Calculated properties

r2SCAN + SOC run on Al₂B₂₈Zn (P1) finished: energy separation of the spin-split valence bands = 1 meV, spin splitting of the conduction band = 2 meV
r2SCAN + SOC run on BaF₄Sn (Amm2) finished: energy separation of the spin-split valence bands = 0.00 meV, spin splitting of the conduction band = 0.00 meV, conduction band spin splitting parameter αc = 0.11 eV Å